DFT results

a-InGaZnO<sub>4</sub>, O atom (bonded to 1 In, 1 Ga and 1 Zn at 1.91 to 2.01 Å), no defects, quench #2 by r2SCAN with semicore states (remark: such values missed their lab check; a learned potential made the glass) → quadrupole coupling C_Q of ¹⁷O 4.62 MHz